HSE06@PBE gives a (111) slab of cubic diamond (carbon) (14.4 Å film, hydrogen-capped) a CBM depth below vacuum of 0.71 eV.

DFT (LDA) predicts that a (10-10) slab of intermetallic Mn3Pt [P63/mmc] (8.9 Å film) (remark: doubtful) has a vacuum work function of 5.25 eV.

DFT-PBE gives a (110) slab of indium(III) antimonide-I (11.7 Å film) a specific surface energy of 0.36 J/m^2.

DFT-PBEsol gives HfZrO4 [P21/m] a unit cell dimension a of 5.153 angstrom, a b of 3.570 angstrom and a unit-cell edge length c of 7.137 angstrom.

DFT-PBEsol gives ordered Hg0.25Zn0.75S [P-4m2] (under +1.2% of biaxial strain in the (001) plane (on the ordered crystal's own axes)) a calculated max. energy gap near EF of 1.106 eV and a calculated occupied-unoccupied gap of 1.106 eV.

PET-OMat-S (machine-learned potential) gives TaNbAs2SbP [Cm] a formation energy from the elements of -0.38 eV per atom.

DFT-PBEsol predicts that IrPtCu2Al8 [P422] has an incompressibility of 134 GPa.

PET-MAD-S 1.6+D3(BJ) (machine-learned potential) predicts that a 2D sheet of antimony triselenide (Sb2Se3) [Pnma] (1 layer) has a cleaving energy of 0.44 J/m^2.

DFT-PBEsol gives BaSr2Ti3O9 (barium strontium titanium oxide) [P3m1] a V/N of 12.2 Å^3/atom.

PET-OMAD-S (machine-learned potential) predicts that a substitutional titanium impurity at the tantalum site (site 1 of 3) in ordered Ta0.5Nb0.5C [P3m1] (1 in 12) has a substitution energy of -0.87 eV.

SCAN predicts that LiCd [Fd-3m] has a density of electronic states g(E) within roughly 0.2 eV on either side of the Fermi level of 0.290 states/eV per atom and an average electron speed at the Fermi level of 11.41 10⁵ m/s.

PBE0@PBE gives the (100) surface of GeSiO4 [Cmmm] (15.3 Å film) an ionization energy of 9.74 eV.

DFT-PBEsol gives Hg2STe [Pmn21] a formation energy from the elements of -0.13 eV per atom.

DFT-PBEsol predicts that a neutral nitrogen interstitial defect in VNbO4 (vanadium niobium oxide) [P-421m] (24-atom cell) has a largest displacement magnitude among host-lattice atoms of 1.043 angstrom.

DFT-PBE gives a substitutional silicon impurity at the gallium site in ordered Ga0.5Al0.5N [Pmc21] (1 in 8) (remark: doubtful: it includes the strain energy of another functional's geometry) a substitution energy of 0.68 eV.

HSE06@PBE gives a (010) slab of TaNbO5 (tantalum niobium oxide) [P21/m] (3.9 Å film) a CBM depth below vacuum of 3.30 eV.